HSE run on RuFeSi (space group Cmcm), (1 0 0) slab, 5.7 Å film finished: computed E_g = 0.0 eV
HSE run on Sr2HgAsSb (space group Cmc21) finished: computed E_g = 0.4 eV
HSE run on FePd2Ni5 (space group I4/mmm), (1 0 0) slab, 7.3 Å film finished: computed E_g = 0.0 eV
HSE run on In2GaAlP2As2 (space group C2) finished: computed E_g = 1.8 eV
HISS run on Y3CTe (space group Cmcm), (1 1 0) slab, 14.6 Å film finished: computed E_g = 0.0 eV
vdW-DF3-opt1 run on La2Cu2O5 (space group Pbam), (1 0 0) slab, 5.4 Å film finished: computed E_g = 0.0 eV
rev-vdW-DF2 run on CuAl2Se3I (space group Cm) finished: computed E_g = 1.1 eV
r2SCAN+rVV10 run on Ti2Al (space group P63/mmc), (10-10) slab, 7.8 Å film finished: computed E_g = 0.0 eV
HSE run on LiBaSb (space group P4/nmm) finished: computed E_g = 0.8 eV
SG4 run on ordered Ba0.5Sr0.5CuSi (space group P-3m1), (11-20) slab, 6.1 Å film finished: computed E_g = 0.0 eV
HSE run on BaLa2SnO6 (space group P21/c), (001) surface, 4.4 Å film finished: computed E_g = 3.0 eV
GGA-PBEsol run on ZrGeO4 (space group I41/a), (101) surface, 4.4 Å film finished: computed E_g = 3.3 eV
WC run on CdSiPAs (space group Cc) finished: computed E_g = 1.1 eV
r²SCAN run on Zr2ZnAl, thin film exposing the (010) face, about 8 Å thick (on the ordered crystal's own axes), with Ga for the outermost Al finished: computed E_g = 0.0 eV
HISS+SOC run on BaSrSi (space group Pnma), (1 0 0) slab, 8.4 Å film finished: computed E_g = 0.5 eV
HSE03 run on Ba2GeO2Te2 (space group P21/m), (0 1 0) slab, 6.4 Å film finished: computed E_g = 2.7 eV
MGGAC run on US2Cl2 (space group R-3m) finished: computed E_g = 1.0 eV
HSE06+D3(BJ) run on W4MoS7Se3 (space group Cm), sheet, 2 layers finished: computed E_g = 1.8 eV
r2SCAN+rVV10 run on Ni2ZnSn2Pb2 (space group Cm) finished: computed E_g = 0.0 eV
MS-PBEl run on AlGeO3 (space group P-31m), (10-10) slab, 4.2 Å film finished: computed E_g = 3.3 eV
HSEsol run on Nb3W4Mo (space group P4mm), (1 1 0) slab, 4.5 Å film finished: computed E_g = 0.0 eV
HSE run on UCuBi2 (space group P4/nmm), (1 0 0) slab, 9.0 Å film (remark: not the ground state) finished: computed E_g = 0.0 eV
SCAN run on Hf3In (space group P63/mmc) finished: computed E_g = 0.0 eV
HSE run on ordered K0.5Na0.5GeAs, thin film exposing the (11-20) face, about 8 Å thick, with In for the outermost Na finished: computed E_g = 1.0 eV